Computed values

crystal; system; theory; ²⁷Al nuclear quadrupole coupling constant (NQCC) [MHz]; integrated spin magnetization in the atom's Voronoi volume [electrons]
aluminum nitride (AlN); substitutional hafnium impurity at the aluminum site next to a hydrogen interstitial defect, charge -1, spin 1/2, about C1 symmetry, nucleus: Al with 4 N at 1.88 to 1.95 Å, 3.01 Å from the atom with the most spin; PBEsol on HSE06 geometries; -2.54; 0.120